DFT results

LiCaAlF6 (LiCAF) by DFT-r2SCAN => depth of the self-trapped hole's level 4.78 eV, hole self-trapping energy 1.89 eV
K2Ca2Si2O7 (P-31m, #162) by DFT-r2SCAN => depth of the self-trapped hole's level 2.23 eV, hole self-trapping energy 0.79 eV
PrZr2F11 (Ibam, #72) by DFT-r2SCAN => depth of the self-trapped hole's level 4.71 eV, hole self-trapping energy 1.96 eV
KPmF4 (P4/mmm, #123) by DFT-r2SCAN => depth of the self-trapped hole's level 4.32 eV, hole self-trapping energy 1.58 eV
Y3ScO6 (R-3, #148) by DFT-r2SCAN => depth of the self-trapped hole's level 1.46 eV, hole self-trapping energy 0.48 eV
CsLi2(OH)3 (P2_1/m, #11) by DFT-r2SCAN => depth of the self-trapped hole's level 2.67 eV, hole self-trapping energy 1.13 eV